Calculations on the point defect S_{As} (next to 4 Ga) in Ga5Al3N6As2 (space group P3m1) (1 in 6) with HSE12s (remark: doubtful: the cell isn't fully relaxed) yield a density of states within about 0.4 eV of the Fermi level of 0.056 states/eV per atom.
With HSE06, we obtain for YGa4Al (space group Pmma) a density of states within about 0.4 eV of the Fermi level of 0.302 states/eV per atom.